According to DFT (r2SCAN), Al₃CuIr₂Sc₃ [P6̄2m] has a reflectivity at 450 nm of 58 %, a reflectivity at 550 nm of 53 %, a reflectivity at 633 nm of 60 % and a reflectivity at 650 nm of 60 %.
According to r²SCAN+rVV10, Rb4AuI2Cl [P2/m] has a b-axis electron effective mass of 0.40 m_0, an effective electron mass in the a direction of 1.1 m_0 and an out-of-plane (⊥ ab) electron effective mass m* of 7.5 m_0.